HSE06 predicts that a (010)-oriented MgCd2SSe2 surface in Cmc21, #36 (3.6 Å slab) has a theoretical band gap of 3.2 eV.
rMS-RPBEl predicts that Li substituting for Mg in Mg2Pd3Sn3 in P63/mcm, #193 (1/8 substitution) (remark: doubtful: it includes the strain energy of another functional's geometry) has a substitution energy of -0.1 eV.
MACE-MPA-0 (machine-learned potential) gives a (010)-oriented Co3PdNi6 surface in P21/m, #11 (7.0 Å slab) a surface energy of 2.3 J/m2.
HSE06 predicts that a (010)-oriented ordered Ga1.5Al0.5NAs surface in Cm, #8 (7.1 Å slab) has an electron affinity of 3.9 eV.
r2SCAN+D3(BJ)-ATM gives the (101) surface of Ti4NbGa3 in I4/mcm (11.2 Å film) a density of states within about 0.2 eV of the Fermi level of 0.774 states/eV per atom, a spin polarisation near the Fermi level of -2.64 % and a largest spin moment on one atom of 1.236 μB.
MACE-MPA-0 (machine-learned potential) gives the (100) surface of Rh2InSn in I4/mmm (8.7 Å film) (remark: doubtful) a surface energy of 0.6 J/m2.
r2SCAN predicts that N substituting for B in primitive tetragonal YRh4B4 (1/16 substitution) has a substitution energy of 1.4 eV.
HSE06 gives a (010)-oriented Ag2Te3 surface in Immm, #71 (13.0 Å slab) (remark: doubtful: it includes the strain energy of another functional's geometry) a surface energy of 0.4 J/m2.
PBEsol predicts that RhNi2Al3 in P4/mmm, #123 has a bulk modulus of 185 GPa.
r2SCAN+D3(BJ) predicts that the neutral O interstitial in Sr2Zn3Ga4Ge in P-4m2, #115 (simulation box of 30 atoms) has a density of states within about 0.4 eV of the Fermi level of 0.282 states/eV per atom.
PET-OMat-S (machine-learned potential) predicts that Ga substituting for In (12-fold site) in Sc3Rh2In4 in P-6, #174 (1/12 substitution) has a substitution energy of -0.3 eV.
r2SCAN gives ordered Cs0.5Rb0.5CdP in P-3m1, #164 a mean electron mass of 0.08 m_e.
HSE06 predicts that ordered Mg0.4Zn0.6S in I-4m2, #119 has an energy of formation of -1.2 eV/atom.
r2SCAN predicts that TiCo6Si6 in P6/mmm, #191 has an energy of formation of -0.5 eV/atom.
PBEsol predicts that Y3IrPdAgIn3 in P3, #143 has a density of states within about 0.4 eV of the Fermi level of 0.548 states/eV per atom.
HSE06 gives Se substituting for Te (site 3 of 4) in GeBi4Te7 in P-3m1, #164 (1/21 substitution) (remark: doubtful: it includes the strain energy of another functional's geometry) a substitution energy of -0.1 eV.
HSE06+D3(BJ) predicts that Cl substituting for Se (site 4 of 5) in Ga7AlTe3Se5 in P3m1 (6.67% Cl) (remark: doubtful) has a net spin moment of the cell of 1 μB.
PBEsol gives ordered Sr0.5Ca2.5V2O7 in Amm2, #38 a volume of 11 Å³/atom.
MS0 predicts that a neutral Ba vacancy in Ba2Pd6BSb in C2/m (30-atom cell) has a density of states within about 0.4 eV of the Fermi level of 0.495 states/eV per atom.
HSEsol gives GeSeTe in I212121, #24 an onset of strong absorption (10 per μm) of 2.038 eV, a reflectance at 589 nm of 41.83 %, a refractive index at 589 nm of 4.552, an extinction coefficient at 589 nm of 0.691, a refractive index at 193 nm of 1.745 and an extinction coefficient at 193 nm of 2.196.
LDA gives a (110)-oriented TaCu2Al surface in P4mm, #99 (9.9 Å slab) (remark: doubtful: it includes the strain energy of another functional's geometry) a surface energy of 2.2 J/m2.
PBEsol gives HfPt2Cu in Pmmn a volume of 15 Å³/atom.
PBEsol gives a neutral Ti-on-Rh antisite in Ti2Fe2IrRhAl2 in P-4m2 (32-atom cell, from the pure elements) a defect formation energy of 2.5 eV.
HSE06 predicts that Ga5Al2P7 in R3m, #160 has a theoretical widest gap near the Fermi level of 2.241 eV and a theoretical gap between filled and empty levels of 2.241 eV.